Calculations on LaRhSi (space group P4/nmm) with DFT-r2SCAN yield an interband contribution to ε2 at 3 eV of 17 and an interband contribution to ε2 at 5 eV of 8.2.